Q: What does HSE06 give for the (100) surface plane of Ta2AuAl in I4/mmm, #139 (9.7 Å thick film)?
A: The average DOS within approximately ±0.2 eV of the Fermi level is 0.513 states/eV per atom.

Q: What does SOGGA give for a (100) slab of ScMnSi (~8 Å thick, indexed on the ordered crystal's axes)?
A: The average DOS within approximately ±0.2 eV of the Fermi level is 1.004 states/eV per atom, the spin polarization near the Fermi level is -13.69 % and the maximum spin magnetic moment on a single atom is 2.613 μB.

Task: estimate the HSE06 result for the (010) surface plane of HfIrAl2 in Cmcm, #63 (14.3 Å thick film).
Answer: average DOS within approximately ±0.2 eV of the Fermi level 0.217 states/eV per atom

Task: estimate the r2SCAN+SOC result for the (11-20) surface plane of NiAs-type scandium monotelluride (10.1 Å thick film).
Answer: average DOS within approximately ±0.2 eV of the Fermi level 0.757 states/eV per atom

Task: estimate the r²SCAN result for the (0001) surface plane of hcp barium (14.2 Å thick film).
Answer: average DOS within approximately ±0.2 eV of the Fermi level 1.807 states/eV per atom

Task: estimate the HSE06 result for the (100) surface plane of AuCu5 in Cmmm, #65 (9.2 Å thick film) (remark: doubtful: the k-mesh, or the interpolation on it, may be too coarse).
Answer: average DOS within approximately ±0.2 eV of the Fermi level 0.313 states/eV per atom

Q: What does GGA-PBEsol give for the (110) surface plane of La5AgIn4 in P4/mmm, #123 (5.2 Å thick film)?
A: The average DOS within approximately ±0.2 eV of the Fermi level is 1.164 states/eV per atom.

Q: What does GGA-PBEsol give for Ba4Mg5Y in P4/mmm, #123?
A: The average DOS within approximately ±0.2 eV of the Fermi level is 0.873 states/eV per atom, the G_VRH is 12.63 GPa, the Hill-averaged Young's modulus is 31.58 GPa, the elastic stiffness coefficient c11 is 27.27 GPa, the elastic stiffness coefficient c12 is 17.31 GPa and the elastic stiffness coefficient c13 is 17.63 GPa.

Q: What does GGA-PBEsol give for the (10-10) surface plane of Zr2PdAl3 in P63/mmc, #194 (13.9 Å thick film)?
A: The average DOS within approximately ±0.2 eV of the Fermi level is 0.898 states/eV per atom.

Task: estimate the MS0 result for a (110) slab of Zr3RhN (roughly 9 angstroms thick, using the ordered phase's crystallographic axes, outermost zirconium atoms replaced by hafnium).
Answer: average DOS within approximately ±0.2 eV of the Fermi level 0.777 states/eV per atom

Q: What does vdW-DF2 give for TiAu2 in I4/mmm, #139?
A: The average DOS within approximately ±0.2 eV of the Fermi level is 0.569 states/eV per atom, the Fermi-surface average of vF is 2.636 10⁵ m/s, the spin polarization near the Fermi level is 41.65 % and the maximum spin magnetic moment on a single atom is 0.420 μB.

Q: What does rVV10 give for the (110) surface plane of IrRhGe4 in I41/amd, #141 (8.3 Å thick film)?
A: The average DOS within approximately ±0.2 eV of the Fermi level is 0.543 states/eV per atom.

Task: estimate the r²SCAN result for the (10-10) surface plane of AuNiBi2 in P-3m1, #164 (11.3 Å thick film).
Answer: average DOS within approximately ±0.2 eV of the Fermi level 0.475 states/eV per atom

Task: estimate the r2SCAN+SOC result for the (11-20) surface of ZnSnSbBi in R3m (6.8 Å film).
Answer: average DOS within approximately ±0.2 eV of the Fermi level 0.525 states/eV per atom

Q: What does mBEEF give for SrLa2 in P-3m1?
A: The average DOS within approximately ±0.2 eV of the Fermi level is 1.401 states/eV per atom and the Fermi-surface average of vF is 2.364 10⁵ m/s.

Q: What does GGA-PBEsol give for the (010) surface plane of Mg4La2PtCu in Amm2, #38 (4.3 Å thick film)?
A: The average DOS within approximately ±0.2 eV of the Fermi level is 0.643 states/eV per atom.

Q: What does GGA-PBEsol give for the (10-10) surface plane of CoPt2Ni in R-3m, #166 (7.7 Å thick film)?
A: The average DOS within approximately ±0.2 eV of the Fermi level is 1.316 states/eV per atom, the spin polarization near the Fermi level is -59.01 % and the maximum spin magnetic moment on a single atom is 2.038 μB.

Q: What does r²SCAN give for the (100) surface of Mg2Ir2Si in P4/mbm (12.2 Å film)?
A: The average DOS within approximately ±0.2 eV of the Fermi level is 0.403 states/eV per atom.

Task: estimate the r²SCAN result for Hf4CuZn in P4/mmm.
Answer: average DOS within approximately ±0.2 eV of the Fermi level 0.581 states/eV per atom

Task: estimate the r²SCAN result for a (101) slab of Sr2Ag (ca. 10 Å thick, outermost strontium exchanged for barium).
Answer: average DOS within approximately ±0.2 eV of the Fermi level 0.951 states/eV per atom

Task: estimate the optB88-vdW result for the (110) surface plane of Mg2Sc2Pd in I4/mmm, #139 (9.2 Å thick film) (remark: doubtful).
Answer: average DOS within approximately ±0.2 eV of the Fermi level 0.781 states/eV per atom

Q: What does r²SCAN give for a (110) slab of Sc5GeS4 (slab thickness ca. 12 Å, Miller indices {210} referred to the underlying cubic lattice)?
A: The average DOS within approximately ±0.2 eV of the Fermi level is 0.467 states/eV per atom.

Q: What does r2SCAN+SOC give for the (001) surface plane of Pt2Pd5 in C2/m, #12 (6.1 Å thick film)?
A: The average DOS within approximately ±0.2 eV of the Fermi level is 1.518 states/eV per atom.

Q: What does HSE06 give for Mg4RhAu2Ag in R-3m, #166?
A: The average DOS within approximately ±0.2 eV of the Fermi level is 0.282 states/eV per atom.

Task: estimate the r2SCAN+D3(BJ) result for the (11-20) surface plane of TiWN2 in P3m1, #156 (6.1 Å thick film).
Answer: average DOS within approximately ±0.2 eV of the Fermi level 0.478 states/eV per atom

Task: estimate the BEEF-vdW result for Ir3Cu2 in R-3m.
Answer: average DOS within approximately ±0.2 eV of the Fermi level 0.960 states/eV per atom

Q: What does GGA-PBEsol give for MgCrO3 in R-3, #148?
A: The average DOS within approximately ±0.2 eV of the Fermi level is 0.653 states/eV per atom, the spin polarization near the Fermi level is 100 %, the G_VRH is 77.49 GPa, the Hill-averaged Young's modulus is 202.6 GPa, the elastic stiffness coefficient c11 is 301.6 GPa and the elastic stiffness coefficient c12 is 140.6 GPa.

Q: What does HSEsol give for the (10-10) surface plane of MgScAu2 in P63/mmc, #194 (11.8 Å thick film)?
A: The average DOS within approximately ±0.2 eV of the Fermi level is 0.474 states/eV per atom.

Q: What does r²SCAN give for a (001) slab of Sc2Ti2CBi2 (~15 Å thick, indexed on the ordered crystal's axes)?
A: The average DOS within approximately ±0.2 eV of the Fermi level is 0.663 states/eV per atom.

Task: estimate the rev-vdW-DF2 result for the (110) surface plane of Zr2AsN in P4/mmm, #123 (10.1 Å thick film).
Answer: average DOS within approximately ±0.2 eV of the Fermi level 0.476 states/eV per atom

Task: estimate the HSE06 result for Sc3HfC2Sb2 in P3m1, #156.
Answer: average DOS within approximately ±0.2 eV of the Fermi level 0.409 states/eV per atom

Q: What does GGA-PBEsol give for the (101) surface plane of Nb8Au in I4/mmm, #139 (9.5 Å thick film)?
A: The average DOS within approximately ±0.2 eV of the Fermi level is 1.124 states/eV per atom.